Computed values

La diffusion along the coincidence interface of Rh(111) with Al-terminated α-Al2O3(0001) (matched at 3:1 surface cells, rotated by 30°, Al2O3 strained by -2.2% and -2.2%) was studied in RPBE (remark: the same calculation in r2SCAN missed its lab check; an idealized interface; the cell's two interfaces act on each other across the thin layer), where its La–V pair migration energy along [-101] (Rh sites) equals 2.41 eV and its La–V pair migration energy along [1-21] (Rh sites) equals 2.41 eV.